DFT results

We ran GGA-PBEsol on the (11-22) surface of Ho5Tl4 (space group P63/mcm) and found that its electron work function is 3.7 eV.
When ClLuO₃Se (space group Pnma) is calculated with HSE, the formation enthalpy is -2.1 eV atom⁻¹.
When NiRu₄₈W₁₅ (space group Fmm2) is calculated with r²SCAN, the calculated energy gap is 0.0 eV.
We ran r²SCAN on CeGa₃Pd₂ (space group P6/mmm) and found that its crystal density is 8.67 g cm⁻³, its decomposition energy (negative if stable) is 13 meV per atom and its density of states at the Fermi level is 0.53 per eV per atom.